Simulation summary

## hydroxylated (101) face of α-cristobalite SiO2 with 4.9 OH nm⁻² present as single silanols, band of the antisymmetric C-H stretch of CH3 bonded to O (6 modes per cell) at the reacting site before the step O-Hf(OMe)3* → O-HfH(OMe)2* + H2C=O (earlier: Hf(OMe)4 monomer binds at O-H and loses OMe as MeOH), 1.6 nm² cell
DFT-PBEsol results
remark: not checked against measurements; rough, from few k-points
in-plane infrared intensity I_x + I_y per cell: 97 km/mol